Compound; Space group; Case; Theory; Remark; Result
hydroxylated monoclinic ZrO₂(-111) with 4.5 bridging OH nm⁻²; -; "reaction [C6H6N]* + Ru(tmm)(CO)3 → [C6H6N]Ru(tmm)(CO)2* + CO (Ru(tmm)(CO)3 = tricarbonyl(trimethylenemethane)ruthenium) at a full inhibitor layer of aniline (bound by aniline + OH* → C6H6N* + H2O; 2.3 per nm²), less one molecule per cell,, in-plane cell area 1.33 nm²"; HSE06-D3(BJ)//r²SCAN+rVV10; "not checked against measurements; the separated products may be too high"; reaction energy between isolated reactants and isolated products 0.73 eV
amorphous Ga-Zn-O with Ga:Zn = 1:1; -; "O atom (neighbours Ga at 1.94 Å (which has 5 O), Ga at 1.97 Å (4 O), Ga at 2.13 Å (5 O), Zn at 2.28 Å (4 O); 1.9 Å from the defect) at an O vacancy (charge +1; the missing O was bonded to 1 Ga and 3 Zn; nearest metals Zn at 1.9 Å, Zn at 2.0 Å, Zn at 2.1 Å, Ga at 2.1 Å and Ga at 3.2 Å)"; LAK on r²SCAN geometries; "a learned potential made the glass; this form is never the stable one in HSE06"; "spin-up minus spin-down s-electron count in the atomic PAW sphere 0.009 electrons; p-projected spin density integrated over the atomic PAW sphere 0.053 electrons"
bare surface of amorphous HfO₂; -; reaction MoO2Cl2 → MoO2Cl* + Cl* (dissociative adsorption), A_cell = 1.19 nm²; r²SCAN+rVV10; "one patch of a glass that a learned potential made; charges from the smooth valence density"; total Bader charge of the atoms that came from the gas (with the products adsorbed) -0.32 e
wurtzite ZnO; P63mc; Ga on Zn's site next to a vacancy of Zn, charge +1, spin 1, about Cs symmetry, nucleus: Zn with 4 O at 1.94 to 2.00 Å, 2.0 Å from the atom with the most spin, mean of 2 alike, the higher in isotropic coupling's size of 2 such; r²SCAN on HSE06 geometries; -; "C_Q(⁶⁷Zn) 13.8 MHz; spin-up minus spin-down electron count in the atom's Voronoi cell 0.014 electrons"